First-principles data

Cu₃In₂GaSe₆ (space group No. 5), Mo on the Cu site by r²SCAN, against HSE06's band edges → defect's deepest level, from the nearer band edge 0.34 eV
(2 1 0)-oriented HoAu₂Zn₉ surface (space group No. 141) by DFT-r2SCAN → surface energy 1.11 J/m2
(1 1 0)-oriented HgWO₄ surface (space group No. 15) by DFT-r2SCAN (remark: may be polar) → surface energy 0.97 J/m2
Co₃O₂F₄ (space group No. 14) by DFT-HSE06 → calculated band gap 2.26 eV
(0 1 0)-oriented Ag₈Hg₄Sn₃MoSe₁₆ surface (space group No. 8) by r²SCAN+rVV10 → surface energy 0.40 J/m2
CaPd₅Te (space group No. 123) by DFT-r2SCAN → formation energy -0.48 eV/atom
Ba₃Al₂P₄ (space group No. 62) by DFT-r2SCAN → electron mass in the lightest direction 0.68 mₑ, electron mass in the heaviest direction 2.42 mₑ, electrons' distance to the next band at their edge 0.19 eV, electrons' least distance to the next band, among the states near their edge 0.02 eV, distance from the electrons' edge to the other spin's 0.00 eV, hole mass in the lightest direction 1.14 mₑ
Mg₂NbN₃ (space group No. 15) by DFT-r2SCAN → calculated band gap 1.67 eV